DFT results

Task: estimate the r2SCAN result for an O atom (bonded to 3 In and 1 Zn; 2.23 Å from the defect) at an O vacancy (charge +2; the missing O was bonded to 2 In and 2 Zn; nearest metals Zn at 2.2 Å, In at 2.3 Å, In at 2.4 Å, Zn at 2.5 Å and Zn at 3.4 Å) in amorphous InGaZnO4 (remark: not checked against measurements; a learned potential made the glass; without the cell's charged background, about 0.2 eV higher per unit of positive charge; with the core hole its sign may differ).
Answer: initial-state O 1s binding-energy shift (relative to its element's mean in the defect-free film) 0.20 eV and initial-state O 1s binding-energy shift (relative to the same atom without the defect) 0.68 eV

Q: What does HSE06 on r2SCAN geometries give for an In atom (neighbours O at 2.09, 2.12, 2.16, 2.23 and 2.24 Å; nearest metal Ga at 3.16 Å; 4.3 Å from the defect) at an O vacancy (charge +1; the missing O was bonded to 1 In and 2 Ga; nearest metals Ga at 1.8 Å, Ga at 2.1 Å, In at 2.3 Å, In at 3.1 Å and In at 3.5 Å) in amorphous In-Ga oxide (In:Ga = 2:1) (remark: a learned potential made the glass; it may ionize in a larger cell; this form is never the stable one in HSE06)?
A: The net s spin on the atom (in its PAW sphere) is 0.004 electrons, the net p spin on the atom (in its PAW sphere) is 0.000 electrons and the net d spin on the atom (in its PAW sphere) is 0.000 electrons.

Q: What does r2SCAN+rVV10 give for the reaction H2O(g) → OH* + H* (dissociative adsorption; OH goes to the Ga atom and H to the N atom) at two bonded surface atoms (bare Ga and bare N) on bare GaN(11-20) surface (1.14 nm² surface cell) (remark: this method missed its lab check on barriers)?
A: The activation barrier (from the adsorbed state) is 1.09 eV, the transition-state energy (relative to the separated reactants) is -0.49 eV and the reverse barrier is 1.22 eV.

Q: What does r2SCAN give for wurtzite-structure AlN with 4.17% of its cation sites occupied by B ((0001)-oriented film at +1% epitaxial strain, biaxial, one Al46B2N48 special quasirandom structure, uniform switching through the hexagonal layered (h-BN-type) phase) (remark: the same calculation in r2SCAN+rVV10 missed its lab check; real films switch at far lower fields)?
A: The intrinsic coercive field from the path's steepest slope (forward) is 34.5 MV/cm and the intrinsic coercive field from the path's steepest slope (backward) is 34.4 MV/cm.

Task: estimate the r2SCAN+rVV10 result for (111)-oriented polar orthorhombic Hf0.5Zr0.5O2 (space group Pca2_1) between short-circuited (0001)-oriented ruthenium electrodes (6 cation planes thick, ordered alloy, hcp Ru strained to fit the film, abrupt single-domain model, polarization counted from cubic fluorite, polarized from bottom to top, with one added H atom just under cation plane 6 from the bottom (by its place in the cubic fluorite), one per 45 Å², neutral cell) (remark: not checked against measurements).
Answer: distance from the added H to the nearest O (after relaxation) 0.97 Å and distance from the added H to the nearest Hf (after relaxation) 2.49 Å

Task: estimate the a collision-limit estimate on r2SCAN-D4//PBE0-D3(BJ) result for the gas-phase reaction NbCl5(AsH3) → NbCl5 + AsH3 (remark: not checked against measurements; at the collision or kT/h limit).
Answer: log10 of an upper bound on the high-pressure rate constant in s⁻¹ (200 °C) 13.0

Task: estimate the LAK on r2SCAN geometries result for Mg-doped ZnO (P63mc, 2.78% of Zn sites substituted, 1.2×10²¹ cm⁻³) (periodically repeated neutral dopants, lattice constants fixed at the undoped r2SCAN values, no SOC) (remark: not checked against measurements).
Answer: dopant scattering potential for electrons (rms matrix element times cell volume, between states 0.60 Å⁻¹ apart and 1.05 eV from the band edge) 23 eV Å³

Experiment gives V2O3 (R-3c) a formation enthalpy of -1218.8 kJ/mol (hexagonal, 298 K).
Task: estimate the RPBE//rev-vdW-DF2 result for corundum V2O3 (remark: not checked against measurements; open d shells are described poorly without a U).
Answer: energy of formation -2.08 eV/atom

Task: estimate the scalar-relativistic r2SCAN result for a pair of neutral Sr and Sn atoms in vacuum (unrestricted formalism, lowest electronic state obtained).
Answer: expectation value of S² (2.2 Å apart) 2.01, expectation value of S² (2.4 Å apart) 2.01, expectation value of S² (2.6 Å apart) 2.47 and expectation value of S² (2.8 Å apart) 2.48

Task: estimate the r2SCAN result for the Σ5 (310)[001] symmetric tilt grain boundary in fluorite NiSi2 (remark: not checked against measurements; the cut leaves faces that lie above the crystal's plain ones).
Answer: work of separation 2.39 J/m²

Task: estimate the LDA result for MgO in the B1 (NaCl) phase ((111)-oriented film under +2% biaxial strain, space group R-3m, pseudocubic axes with a ≤ b ≤ c, single domain, 0 K, constant strain) (remark: not checked against measurements; r2SCAN+rVV10 misses the rise in permittivity seen in real (Be,Mg)O films).
Answer: mean static permittivity 10.4, static permittivity normal to the film 10.4, static permittivity along a 10.4, static permittivity along b 10.4 and static permittivity along c 10.4

Task: estimate the binary-encounter-Bethe (BEB) theory on Hartree-Fock orbitals with an ωB97M-V threshold result for gaseous SiH2(NSi2H6) (name: (disilylamido)dihydridosilicon) (remark: not checked against measurements).
Answer: peak total electron-impact ionization cross section 13.8 Å² and electron energy at the peak of the ionization cross section 64 eV